{"compound": "hydroxylated β-Ga2O3(010) at a terminal OH coverage of 5.8 nm⁻² and a bridging OH coverage of 5.8 nm⁻²", "system": "C atom (in C2H6Al; bonded to 3 H and Al; C-Al 2.00 Å) of the adsorbed product of the step O-H* + AlMe3 → O-AlMe2* + CH4, coverage 0.73 per nm²", "method": "HSE06 ΔSCF on r2SCAN+rVV10 geometries", "remark": "not checked against measurements; the product may have lower forms", "shift in C 1s binding energy from that of C bonded to 3 H and Al in gaseous trimethylaluminum (TMA) [eV]": -1.78}
{"compound": "rhombohedral lanthanum aluminum oxide", "space_group": "R-3c, #167", "system": "vacancy–chlorine complex (VO–ClO), in the lowest form on its migration path", "method": "DFT (r2SCAN)", "remark": "rough, as the host's stress is far from linear; the pair may not be bound; a rival form or path lies close; not checked against measurements", "charge-state +3 relaxation volume, Fermi level pinned to the valence band edge [Å³]": 16.6, "relaxation volume for q = +3, EF at the CBM [Å³]": 13.7}
{"compound": "inward diffusion of H at the Si/Ti-terminated C54-TiSi2(131) surface", "system": "axes a < b < c, the most weakly bound atom of an adsorbed layer of 9.5 H atoms/nm² (7 per cell), with the others left on the surface, from its most stable site on the surface to that up to 2.15 Å deep", "method": "r2SCAN+rVV10 on rescaled rev-vdW-DF2 geometries", "remark": "not checked against measurements", "overall activation energy (no ZPE) [eV]": 0.94}
{"compound": "bare Cu(111) surface", "system": "reaction C5H5* + H* → CpH (ligand's removal by adsorbed hydrogen; following CpH → C5H5* + H*), 0.88 nm² cell", "method": "transition-state theory on rev-vdW-DF2//r2SCAN+rVV10", "remark": "not checked against measurements", "base-10 logarithm of the barrier-crossing rate constant in s⁻¹ at 100 °C": -0.8, "base-10 logarithm of the barrier-crossing rate constant in s⁻¹ at 200 °C": 2.1, "base-10 logarithm of the barrier-crossing rate constant in s⁻¹ at 300 °C": 4.0, "base-10 logarithm of the barrier-crossing rate constant in s⁻¹ at 400 °C": 5.3}
{"compound": "tetragonal strontium titanium oxide", "system": "substitutional tungsten impurity at the titanium site (WTi), charge +1, spin 1/2, about C1 symmetry, nucleus: W with 6 O at 1.88 to 1.97 Å, part of the defect and with the most spin", "method": "PBEsol on HSE06 geometries", "remark": "transition-metal guests' couplings missed their lab check; some of the distortion may be the host's own; the orbital term is left out, and may be large; the isotropic part lacks core polarization", "dipolar hyperfine constant T(¹⁸³W) (A∥ = A_iso + 2T) [MHz]": -10.1}
{"compound": "a-SiO2 terminated by OSi(CH3)3 (2.1 nm⁻²) and OH (2.1 nm⁻²)", "system": "surface Si atom (bonded to O and 2 C, and to C of the adsorbate; 1.1 Å below the adsorbate-free surface's top heavy atom) beside reacted 3-hexyne (turned into C7H13 (with CH3 from the slab, on Si)), coverage 0.69 per nm²", "method": "r2SCAN+rVV10", "remark": "one small patch, and a learned potential made the glass; the surface is metastable, as it has a lower form; other products may be lower", "bond distance R(Si–O) [Å]": 1.66, "bond distance R(Si–C) [Å]": 1.86, "Si–C bond length to the adsorbate [Å]": 1.88}
{"compound": "amorphous Si3N4 surface carrying 4.3 × 10¹⁴ NH2/cm² and 4.3 × 10¹⁴ NH/cm²", "system": "band of the rock of NH2 bonded to Si (4 modes per cell) at the reacting site after the step N-H* + SiMe3(NMe2) → N-SiMe3* + HNMe2, 1.2 nm² cell", "method": "rev-vdW-DF2", "remark": "such values missed their lab check in r2SCAN+rVV10; one small patch, and a learned potential made the glass; the product may have lower forms", "intensity-weighted average harmonic wavenumber [cm⁻¹]": 906}
{"compound": "zirconium orthosilicate", "space_group": "I4_1/amd, #141", "system": "aluminum in an interstitial position (Al_i)", "method": "r2SCAN with HSE06 band edges", "remark": "a lower state may be missing; a further charge may be stable", "maximum stable charge state [e]": 3, "lowest stable charge state q [e]": 0.00}
{"compound": "clean Si0.5Ge0.5(001)(2×1)", "system": "gain peak (mostly the Si-H stretch of SiH bonded to two Ge and Si) in the infrared difference spectrum (after less before, reacting groups only, field normal to the surface, 20 cm-1 line width) of the step SiH3CH3(g) → SiH2CH3* + H* (at the two atoms of one dimer (bare Si and bare Si)), 2.5 nm² cell", "method": "r2SCAN+rVV10", "remark": "not checked against measurements; the product may have lower forms", "ΔIIR gained per cell (equal-height single line) [km/mol]": 12}
{"compound": "parallel-stacked CdI2-type ZnBr2-on-HfSe2 bilayer, AbC BcA", "system": "sites lettered from the bottom, anions in capitals, strained to a common lattice", "method": "optB86b-vdW", "remark": "not checked against measurements; sensitive to the choice of valence shells", "E_rel (reference: AbC AbC stacking) [meV per unit cell]": 11.18, "van der Waals gap (distance between facing atomic planes) [Å]": 3.232}
{"compound": "2H-molybdenum(IV) telluride", "space_group": "P6_3/mmc, #194", "system": "substitutional germanium impurity at the molybdenum site (GeMo)", "method": "r2SCAN+rVV10 with HSE06 band edges", "remark": "a charge may not be stable", "transition level ε(2+/+) measured from the VBM [eV]": 0.15, "transition level ε(2+/+) measured down from the CBM [eV]": 1.04, "transition level ε(−/2−) measured from the VBM [eV]": 1.07, "transition level ε(−/2−) measured down from the CBM [eV]": 0.12}
{"compound": "polar orthorhombic (Pca21) HfO2 with N on 3.12% of the anion sites and compensating vacancies on 1.56% of the O sites", "system": "(001) film at -2% biaxial strain, Hf32O61N2 cell, uniform polarization reversal with oxygen crossing the cation planes, through Pbcm", "method": "DFT (PBEsol)", "remark": "not checked against measurements", "energy barrier to polarisation reversal, ΔEb [meV per formula unit]": 154.9, "energy of the polarization-reversed state with respect to the starting state, for a fixed dopant arrangement [meV per formula unit]": 21.1, "ferroelectric polarization Ps along c, half of the total reversal 2P_s [μC cm⁻²]": 66.4}
{"compound": "amorphous In-Ga-Zn oxide (In:Ga:Zn = 3:2:1)", "system": "Ga atom (bonded to 5 O; 3.87 Å from the defect) at an O vacancy holding two H (charge 0; as two H on metals; the missing O was bonded to 2 In and 2 Ga; nearest metals Ga at 1.6 Å, Ga at 1.9 Å, In at 2.9 Å, In at 3.4 Å and In at 3.5 Å)", "method": "DFT (r2SCAN)", "remark": "such values missed their lab check; a learned potential made the glass; includes a lasting rearrangement of the glass", "nuclear quadrupole coupling constant C_Q of ⁷¹Ga [MHz]": -17.8, "ηQ": 0.17}
{"compound": "4H-SiC", "space_group": "P63mc", "system": "interstitial C next to interstitial C, net spin 1 μB at charge +1 and 0 μB at charge 0", "method": "HSE06 + one-dimensional multiphonon theory", "remark": "other routes probably dominate; such values missed their lab check badly, and real capture can be far faster", "direct multiphonon-emission cross section for conduction-band electron capture at 300 K, q = +1 [cm²]": 1.4e-22, "direct multiphonon-emission cross section for conduction-band electron capture at 150 K, q = +1 [cm²]": 1.3e-22, "direct multiphonon-emission cross section for conduction-band electron capture at 450 K, q = +1 [cm²]": 4.1e-22, "direct multiphonon electron capture coefficient at 300 K for the defect in charge state +1 [cm³/s]": 2.8e-15, "activation energy of the electron capture cross-section near 300 K, charge state +1 [eV]": 0.04}
{"compound": "IrSi", "space_group": "Pnma", "system": "Ti migration by the vacancy mechanism, on Ir's site, paired with a vacancy of Ir, axes b < a < c", "method": "RPBE on r2SCAN geometries", "remark": "not checked against measurements; an upper bound; activation energies built on it missed their lab check", "migration energy along [010] [eV]": 2.95, "upper bound on Em for in-plane migration in (001) [eV]": 3.15, "upper bound on the 3D migration barrier [eV]": 3.41, "peak energy of the highest impurity–vacancy exchange step, measured from the most strongly bound impurity–vacancy pair [eV]": 2.63}
{"compound": "vacancy diffusion on the O sublattice along the (120) twin boundary of monoclinic HfO2", "system": "charge +2", "method": "DFT (PBEsol)", "remark": "the same calculation in r2SCAN missed its lab check; no finite-size charge correction", "migration barrier along [001] [eV]": 0.82, "migration energy in the plane, orthogonal to [001] [eV]": 1.04, "minimum migration barrier over directions, relative to the bulk value [eV]": 0.05}
{"compound": "bilayer of GaSe-type GaInS2 (S-Ga-In-S from the bottom) on HfSe2 in AbC BaaB stacking", "system": "sites lettered from the bottom, anions in capitals, strained to a common lattice", "method": "rev-vdW-DF2", "remark": "not checked against measurements", "electrostatic potential of the top vacuum region relative to the bottom one [mV]": -401.5, "wavenumber of the rigid-layer shear mode [cm⁻¹]": 12.2, "out-of-plane rigid-layer mode frequency [cm⁻¹]": 26.9}
{"compound": "rutile SnO2", "space_group": "P42/mnm", "system": "N on O's site next to N on O's site, charge -1, spin 1/2, about Cs symmetry, nucleus: N with 3 Sn at 2.10 to 2.11 Å, part of the defect and with the most spin", "method": "hybrid DFT (HSE06)", "spin-up minus spin-down p occupation in the atom's PAW sphere [electrons]": 0.578}
{"compound": "atomic Ru adsorbed on Ru(0001) precovered with 3.9 CO per nm²", "system": "1.02 nm² cell", "method": "rev-vdW-DF2", "remark": "this method missed its lab check on clean surfaces", "formation energy referenced to solid Ru [eV]": 1.47, "change in E_ads with respect to the pristine surface (positive = less strongly bound) [eV]": 0.13}
{"compound": "amorphous In-Ga-Zn oxide (In:Ga:Zn = 2:1:1)", "system": "Zn atom (with a share of the trapped electrons; neighbours O at 1.88, 2.04 and 2.27 Å; nearest metal In at 2.80 Å; 1.6 Å from the defect) at an O vacancy with one H 2.6 Å away (charge -1; as H on metal; the missing O was bonded to 2 In and 2 Zn; the metals nearest to the vacant site are Zn at 1.6 Å, In at 1.9 Å, In at 2.1 Å, Zn at 2.5 Å and Zn at 3.5 Å)", "method": "DFT (r2SCAN)", "remark": "not checked against measurements; a learned potential made the glass; metals trap two of the electrons, and in HSE06 such forms are almost never as stable as charge +1; without the cell's charged background, about 0.2 eV higher per unit of positive charge; with the core hole its sign may differ", "Zn 1s BE shift (initial state only) vs. mean Zn BE of the defect-free film [eV]": 1.09, "Zn 1s binding energy shift in the initial-state approximation, relative to the same atom without the defect [eV]": 1.20}
{"compound": "AlN(0001) surface precovered with 3/4 ML OH and 1/4 ML H2O atop Al, with 2.0 HF per nm² then adsorbed", "system": "1.00 nm² cell", "method": "r2SCAN+rVV10", "remark": "a rebuilt layer, which a real surface needn't reach; from a provisional projection; the polar slab has an unscreened field; the starting surface has a lower form", "initial mean ICOHP of intact Al–N backbonds, surface Al later bonded to 1 added F [eV]": -5.86, "bond-averaged ICOHP for intact back bonds from surface Al with 1 added F to neighboring N, after modification [eV]": -5.61}
{"compound": "ferroelectric orthorhombic (Pca2_1) ZrO2(001) sandwiched between RhAl(110) electrodes under short-circuit conditions", "system": "8 cation planes thick, CsCl-type RhAl strained to fit the film, abrupt single-domain model, polarization counted from cubic fluorite, polarized from bottom to top, with one O moved from the film's outermost layer into the electrode at the bottom interface, one per 80 Å², neutral cell, planes counted from the interface that the polarization points away from", "method": "r2SCAN+rVV10", "remark": "not checked against measurements; the moved atom left the layer that it was put in", "shift of the local bands in cation layer 1 caused by the defect, measured from the Fermi energy [eV]": -0.02, "shift of the local bands in cation layer 2 caused by the defect, measured from the Fermi energy [eV]": -0.15, "shift of the local bands in cation layer 3 caused by the defect, measured from the Fermi energy [eV]": -0.11, "shift of the local bands in cation layer 4 caused by the defect, measured from the Fermi energy [eV]": -0.08, "shift of the local bands in cation layer 5 caused by the defect, measured from the Fermi energy [eV]": -0.06, "shift of the local bands in cation layer 6 caused by the defect, measured from the Fermi energy [eV]": -0.04}
{"compound": "rutile GeO2 (P42/mnm) containing 7.5×10²⁰ cm⁻³ substitutional Ti on Ge sites (2.08% site fraction)", "system": "periodic array of neutral dopants, at the undoped r2SCAN lattice, no spin-orbit coupling", "method": "LAK on r2SCAN geometries", "remark": "not checked against measurements", "lowest Ti d-level centroid in the CB, E − E_VBM [eV]": 3.54, "minimum energy of the lowest Ti d level in the CB, measured from the valence band maximum [eV]": 3.45, "top of the lowest resonant Ti d band in the CB, measured from the VBM [eV]": 3.62, "occupation of the lowest conduction-band Ti d level [%]": 0.0, "fraction on Ti of the lowest Ti d level in the conduction band [%]": 81}
{"compound": "elemental silicon", "space_group": "Fd-3m, #227", "system": "undissociated screw dislocation with interstitial Mg at its core,, Burgers vector 1/2⟨110⟩, line along ⟨110⟩, core structure: glide set, reconstructed with a double period, one defect per 15.4 Å of line", "method": "DFT (r2SCAN)", "remark": "not checked against measurements; an electronic state is unsure", "+1/0 charge-state transition energy at the dislocation core, referenced to the bulk valence band edge [eV]": 0.39, "(+2/+1) transition level above the bulk valence band maximum for the defect in bulk material [eV]": 0.58}
{"compound": "hafnium monocarbide", "space_group": "Fm-3m, #225", "system": "tantalum diffusing by the vacancy mechanism, on Hf's site, paired with a vacancy of Hf", "method": "DFT (r2SCAN)", "Bader charge on Ta at the saddle point [e]": 1.89, "μ(Ta) at the transition state [μ_B]": 0, "relaxation volume ΔV_rel at the transition state [Å³]": 6.8, "closest Ta-C contact in the saddle-point configuration [Å]": 1.98}
{"compound": "gas-phase ligand exchange Sc(Me-amd)Cp2 + SiH2Cl2 → ScCp2Cl + SiH2ClN(C(CH3)(NCH3))(CH3)", "system": "Me-amd: N,N'-dimethylacetamidinate", "method": "transition-state theory with Eckart tunneling on PBE0-D3(BJ)//ωB97X-D3(BJ)", "remark": "not checked against measurements", "log₁₀[k∞(100 °C)/(cm³ molec⁻¹ s⁻¹)]": -19.8, "log₁₀[k∞(200 °C)/(cm³ molec⁻¹ s⁻¹)]": -19.3, "log₁₀[k∞(300 °C)/(cm³ molec⁻¹ s⁻¹)]": -18.9, "log₁₀[k∞(400 °C)/(cm³ molec⁻¹ s⁻¹)]": -18.7}
{"compound": "gas-phase ligand exchange Hf(N(CH3)2)3Cp + AlCl3 → Hf(N(CH3)2)2CpCl + Al(N(CH3)2)Cl2", "method": "ωB97X-D3(BJ)", "r(Hf–Cl) for the bond formed in the first product [Å]": 2.41, "MBO(Hf–Cl) for the new bond in the first product": 1.01, "Hirshfeld stockholder charge on the first product's hafnium atom [e]": 0.58, "length of the new aluminum–nitrogen bond in the second reaction product [Å]": 1.75, "MBO(Al–N) for the new bond in the second product": 1.25, "Hirshfeld atomic charge of Al in the second reaction product [e]": 0.55}
{"compound": "aqueous MoO2(OH)-OMoO2OH + HF2⁻ reaction (Mo–O cleavage, MoO3 cluster model)", "system": "no further explicit waters, etchant at 1 mol/L, an alternative to the lowest path found, a path on which the metal first binds the new group", "method": "r2SCAN-D4/SMD//B3LYP-D4", "remark": "this method missed its lab check; the metal has fewer neighbors than in many solids, so may react far more easily than its film; the metal may hold too few waters; with so few waters the barrier may be far off; ωB97M-V's barriers on metals are below measured ones; forms with a further bridge, which can be much lower, were left out", "overall free-energy barrier ΔG‡ (25 °C, largest climb from the reactants or any earlier minimum) [kJ mol⁻¹]": 31.4}
{"compound": "gas-phase abstraction pathway from Si(CH3)4 + CH3 to Si(CH2)(CH3)3 + CH4", "method": "PW6B95-D3(BJ)//ωB97X-D3(BJ)", "remark": "the same calculation in ωB97M-V missed its lab check on activation energies", "enthalpic barrier at 298 K from infinitely separated reactants along the doublet reaction path [kJ mol⁻¹]": 41.0}
{"compound": "substitutional tungsten (W_Hf) near the interface in an amorphous HfO2-on-SiO2 stack, both layers amorphous", "system": "0.3 Å into the amorphous HfO2 from interface 2, at a site bonded to 7 O", "method": "HISS", "remark": "one site in one model; not converged with the cell's size; the same calculation in HSE06 missed its lab check", "effective correlation energy U (negative for negative-U behavior), charge state +1 [eV]": 0.75, "effective correlation energy U (negative for negative-U behavior), charge state 0 [eV]": 1.04}
{"compound": "amorphous GaZnO_x (Ga/Zn = 1/5)", "system": "O atom (bonded to 4 Zn; 3.10 Å from the defect) at interstitial H (charge -1; as a hydroxyl; nearest metals Zn at 2.2 Å, Zn at 2.3 Å, Zn at 2.3 Å, Zn at 2.4 Å and Zn at 2.5 Å)", "method": "DFT (r2SCAN)", "remark": "not checked against measurements; a learned potential made the glass; it may ionize in a larger cell; metals trap two of the electrons, and in HSE06 such forms are almost never as stable as charge +1; without the cell's charged background, about 0.2 eV higher per unit of positive charge; with the core hole its sign may differ", "O 1s BE shift (initial state only) vs. mean O BE of the defect-free film [eV]": -0.32, "O 1s binding energy shift in the initial-state approximation, relative to the same atom without the defect [eV]": -0.05}
{"compound": "C-substituted perovskite BaZrO3 (1 C on Zr sites per 8 formula units)", "system": "stress-free, space group Cm, pseudocubic axes a ≤ b ≤ c, single domain at 0 K and fixed strain", "method": "DFT-LDA", "remark": "the same calculation in r2SCAN+rVV10 missed its lab check; the cell is polar, so this may be a frozen ferroelectric's response", "smallest eigenvalue of the static dielectric tensor": 33.9, "middle eigenvalue of the static dielectric tensor": 36.5, "ε_static (largest eigenvalue)": 40.2}